Crystal  Space group  Case  Theory  Result
MgSnSi2O6  C2/c  (001) facet, 10.3 Å film  DFT-PBEsol  ionization energy 5.89 eV
MgZr3  Pmmn  neutral Mg_Zr (site 2 of 2), 32-atom cell, Mg-rich  PET-MAD-S 1.6 (machine-learned potential)  defect formation energy 0.19 eV